* orthorhombic ZrCuGa(010) (Pnma, no. 62), 4.1 Å film: GGA-PBEsol workfunction 4.42 eV
* hexagonal WVS₂Te₂ (P6̄m2, no. 187), In-for-vanadium substitution, 1 in 4: GGA-PBEsol density of states within about 0.4 eV of the Fermi energy 0.577 states/eV per atom, DOS spin polarization near EF 16.40 %, total spin moment ms of the cell 3.218 μ_B, largest single-site spin moment (m_max) 1.123 μ_B
* hexagonal FrCoF₃ (P6₃/mmc, no. 194), neutral Co monovacancy, 30-atom cell: r²SCAN total spin moment ms of the cell 17 μ_B, largest single-site spin moment (m_max) 2.910 μ_B
* AsS₂, neutral S monovacancy (next to 1 S) in a sheet, 30-atom cell, S-rich: GGA-PBEsol formation enthalpy 0.82 eV
* tetragonal SrIr₄In₆(001) (I4̄2m, no. 121), 10.0 Å film: MS0 workfunction 4.17 eV
* monoclinic NbW₂S₃Te₃ (Cm, no. 8), N-for-S substitution (site 2 of 3), 1 in 9: BEEF-vdW (remark: doubtful: it includes the strain energy of another functional's geometry) substitution energy 1.49 eV
* hexagonal EuAuAs(112̄0) (P6₃/mmc, no. 194), 6.6 Å film: HISS workfunction 4.29 eV
* La2PtAu3Al4 (P-4m2), neutral La vacancy, 30-atom cell: r²SCAN mean outward displacement of first-shell atoms from the defect site -0.020 Å, largest atomic shift in the host crystal 0.062 Å
* monoclinic FeCo₂(110) (C2/m, no. 12), 6.8 Å film: GGA-PBEsol calculated electronic band gap 0.00 eV
* D019 MoIr₃, Ni-for-Ir substitution, 1 in 18: r2SCAN+rVV10 density of states within about 0.4 eV of the Fermi energy 0.642 states/eV per atom
* monoclinic Mg₂Pd₂Ag₃Au₉ (C2, no. 5): GGA-PBEsol cell volume per atom 16.5 Å³/atom
* W5RuPt4 (P4/mmm), (101) surface, 10.8 Å film: HSE density of states within about 0.2 eV of the Fermi energy 0.671 states/eV per atom
* rhombohedral Fe₄CoGa₂ (R3̄m, no. 166): GGA-PBEsol enthalpy of formation -0.15 eV/atom
* Nb₂Se, (100)-oriented slab, about 14 Å thick, with Ta for the outermost Nb: GGA-PBEsol workfunction 4.04 eV
* monoclinic BaSr₂IrO₆ (C2/m, no. 12): DFT-LDA density of states within about 0.4 eV of the Fermi energy 0.526 states/eV per atom, DOS spin polarization near EF 9.58 %, largest single-site spin moment (m_max) 0.984 μ_B
* tetragonal Ca₂CoSn₈ (P4/mmm, no. 123), neutral antisite Sn on the Ca sublattice, 33-atom cell: HSE density of states within about 0.4 eV of the Fermi energy 0.344 states/eV per atom
* monoclinic Zn₂CdHg₂Se₂Te₃ (Cm, no. 8): Stillinger-Weber (force field) bulk modulus K 53 GPa
* rhombohedral ordered Hf₀.₂₅Ti₀.₇₅S₂ (R3̄m, no. 166): GGA-PBEsol Hill shear modulus 32.07 GPa, VRH-averaged elastic modulus E 79.63 GPa, highest zone-center phonon frequency of the computed cell 371.8 cm^-1, VRH Poisson's ratio 0.241, longitudinal wave velocity of the polycrystalline aggregate 4.783 km/s, speed of sound (shear waves, polycrystal) 2.792 km/s
* Ge7Si7C2 (Cm), neutral H interstitial, 32-atom cell: GGA-PBEsol (remark: doubtful: it relaxed to a cell whose proportions differ from the given one's by over 8%) total spin moment ms of the cell 0.497 μ_B, largest single-site spin moment (m_max) 0.080 μ_B
* Fr4IrO4 (C2/m), neutral Fr vacancy (4-fold site), 36-atom cell: r²SCAN (remark: not the ground state) calculated largest energy gap near the Fermi level 0.678 eV, calculated E_LUMO − E_HOMO 0.000 eV
* Ta3Cu2 (I4/mmm), W substituting for Ta (14-fold site), 6.67% W: GGA-PBEsol density of states within about 0.4 eV of the Fermi energy 0.535 states/eV per atom
* chalcopyrite-type ZnSnP₂, As-for-Zn substitution, 1 in 8: GGA-PBEsol substitution energy 2.71 eV
* monoclinic Ba₈AuIn₂(001) (C2/m, no. 12), 7.6 Å film: GGA-PBEsol calculated electronic band gap 0.00 eV
* cubic AgRh₅Se₈ (F4̄3m, no. 216), Te-for-Se substitution (next to 4 Rh), 12.5% Te: DFT-LDA density of states within about 0.4 eV of the Fermi energy 0.512 states/eV per atom
* orthorhombic Pb₃S₂Se(100) (Immm, no. 71), 10.5 Å film: GGA-PBEsol specific surface energy 0.54 J/m^2
* tetragonal Hf₂CN (P4/nmm, no. 129): MS1 (remark: doubtful: it includes the strain energy of another functional's geometry) enthalpy of formation -1.41 eV/atom
* orthorhombic Nb₂MoGe₆ (C222, no. 21): r²SCAN lattice constant a 4.917 Å, unit cell dimension b 8.594 Å, c-axis length 6.729 Å, crystallographic density Dx 8.380 g cm⁻³, average distance from each atom to its closest neighbor 2.646 Å, shortest nearest-neighbor distance 2.638 Å
* Al2NP (Pmc21), (110) surface, 15.1 Å film: r2SCAN+D3(BJ)-ATM CBM depth below vacuum 3.55 eV
* rhombohedral LiReO₃ (R3c, no. 161), neutral Re monovacancy, 40-atom cell, from the pure elements: HSE (remark: doubtful: it includes the strain energy of another functional's geometry) formation enthalpy -0.29 eV
* tetragonal Tl₂SeBr₆ (I4/m, no. 87): HSE enthalpy of formation -0.55 eV/atom
* orthorhombic BaCd₂ (Imma, no. 74): r²SCAN lattice constant a 5.283 Å, unit cell dimension b 8.463 Å, c-axis length 8.547 Å, crystallographic density Dx 6.295 g cm⁻³, average distance from each atom to its closest neighbor 3.199 Å, shortest nearest-neighbor distance 3.013 Å
* monoclinic GaAl₄PAs₄(010) (Cm, no. 8), 6.0 Å film: HSE CBM depth below vacuum 4.86 eV